Computed values

According to DFT (r2SCAN), the V-Mn-Ru compound V$_5$Mn$_4$Ru in P4/mmm has a lightness (L*) of 76, a CIELAB a* (+ red, − green) of 2, a color parameter b* of 1 and a CIELAB chroma C* of 2. According to DFT (r2SCAN), the Ti-Nb-Fe compound Ti$_4$NbFe$_5$ in P4/mmm has a maximum spin moment within an atomic sphere of 1.40 Bohr magnetons.